Computed values

Q: What does r²SCAN give for a (100)-oriented film of Fe3 Pt1 (about 7 Å thick)?
A: The total magnetic moment per atom is 2.38 Bohr magnetons per atom.